Relaxed structures from a DFT study of the reaction Si3H8* → SiH3SiH2SiH2* + H* on Si-terminated tetragonal MoSi2(112) precovered with 14.5 F per nm²

They can include metastable forms and reference structures, such as a clean host or a free molecule. Learned potentials proposed many of the starting structures, and made any amorphous part.

A slab (F18Mo24Si60), relaxed in rev-vdW-DF2 with the first 48 atoms held:
102
Lattice="12.8556 0 0 -3.222 9.6417 0 0 0 30" pbc="T T F"
Si 3.178 3.18 6
Si 9.606 3.18 6
Si -0.039 6.394 6
Si 6.389 6.394 6
Si 3.172 9.608 6
Si 9.6 9.608 6
Si 5.609 2.397 6.673
Si 12.036 2.397 6.673
Si 2.392 5.611 6.673
Si 8.82 5.611 6.673
Si -0.825 8.825 6.673
Si 5.603 8.825 6.673
Mo 1.581 1.583 7.321
Mo 8.009 1.583 7.321
Mo 4.793 4.797 7.321
Mo 11.22 4.797 7.321
Mo 1.576 8.011 7.321
Mo 8.004 8.011 7.321
Si 3.982 0.769 7.968
Si 10.41 0.769 7.968
Si 0.765 3.983 7.968
Si 7.193 3.983 7.968
Si 3.977 7.197 7.968
Si 10.404 7.197 7.968
Si 3.196 3.199 8.641
Si 9.624 3.199 8.641
Si -0.02 6.413 8.641
Si 6.407 6.413 8.641
Si 3.191 9.627 8.641
Si 9.619 9.627 8.641
Mo 5.597 2.385 9.289
Mo 12.024 2.385 9.289
Mo 2.38 5.599 9.289
Mo 8.808 5.599 9.289
Mo -0.836 8.813 9.289
Mo 5.591 8.813 9.289
Si 1.57 1.571 9.937
Si 7.997 1.571 9.937
Si 4.781 4.785 9.937
Si 11.209 4.785 9.937
Si 1.564 7.999 9.937
Si 7.992 7.999 9.937
Si 4 0.787 10.609
Si 10.428 0.787 10.609
Si 0.784 4.001 10.609
Si 7.212 4.001 10.609
Si 3.995 7.215 10.609
Si 10.423 7.215 10.609
Mo 3.173 3.167 11.22
Mo 9.604 3.198 11.225
Mo -0.033 6.392 11.214
Mo 6.391 6.384 11.245
Mo 3.165 9.598 11.221
Mo 9.615 9.615 11.238
Si 11.928 2.449 11.854
Si 2.386 5.586 11.854
Si 5.624 2.293 12.028
Si -0.861 8.821 11.993
Si 5.543 8.789 11.998
Si 8.777 5.577 12.081
Si 8.058 1.638 12.498
Si 4.795 4.726 12.508
Si 1.545 7.985 12.504
Si 8.055 8.04 12.48
Si 1.657 1.553 12.586
Si -1.597 4.848 12.554
Mo 10.415 0.817 13.13
Mo 0.793 3.969 13.105
Mo 3.976 7.182 13.202
Mo -2.36 7.265 13.242
Mo 4.042 0.779 13.261
Mo 7.205 4.002 13.27
Si 3.126 3.216 13.746
Si -0.016 6.292 13.766
Si -0.345 1.973 14.118
Si 9.213 9.209 14.239
Si 9.321 2.767 14.372
Si 2.34 5.688 14.49
Si 5.61 5.773 14.459
Si 2.518 8.921 14.461
F 10.444 3.86 14.932
F 6.334 9.395 14.921
Si 4.975 8.46 15.026
F 6.223 2.914 15.125
Si 8.189 5.35 15.118
F 9.605 6.228 15.097
F -0.278 9.524 15.116
F 7.187 0.247 15.225
F 7.231 6.775 15.287
Si 4.876 1.986 15.427
Si -1.227 8.181 15.423
F 8.637 9.02 15.741
F 8.833 2.202 15.807
F 2.034 8.364 15.896
F 5.257 5.285 15.952
F 2.268 5.502 16.08
F 3.816 2.973 16.171
F -0.31 7.097 16.209
F 8.182 4.852 16.624
F 5.052 8.037 16.553
F 5.336 1.179 16.723
F -1.98 8.77 16.702
